{"formula": "the reaction CH2CHCO* + O* → CHCHCO* + OH* on Ru(0001)", "xc": "harmonic transition-state theory on rev-vdW-DF2", "remark": "this method missed its lab check on barriers", "log10 k_fwd (s⁻¹ per site, unit coverages) at 200 °C": -1.5, "log10 k_fwd (s⁻¹ per site, unit coverages) at 300 °C": 1.1, "log10 k_fwd (s⁻¹ per site, unit coverages) at 400 °C": 2.9, "log10 of the site-normalized backward rate constant in s⁻¹ at unit coverages, 300 °C": 3.7}
{"formula": "AlHF2* dissociation to AlHF* + F* at the (110) surface of molybdenum", "xc": "harmonic transition-state theory on optB88-vdW//rev-vdW-DF2", "remark": "the same calculation in rev-vdW-DF2 missed its lab check on barriers; a bond is so stretched that an adsorbate may be little more than its pieces", "log10 of the rate constant of the forward reaction in s⁻¹ at 200 °C": 6.9, "log10 of the rate constant of the forward reaction in s⁻¹ at 300 °C": 8.0, "log10 of the rate constant of the forward reaction in s⁻¹ at 400 °C": 8.7}